DFT (LDA) predicts that a two-dimensional structure of VHfS2Se2 in Cm (1 layer thick) (remark: doubtful: it includes the strain energy of another functional's geometry) has an E_f of -1.05 eV/atom.
DFT (LDA) predicts that In7Sn5 in Pmm2 (remark: doubtful: it includes the strain energy of another functional's geometry) has an E_f of 0.02 eV/atom.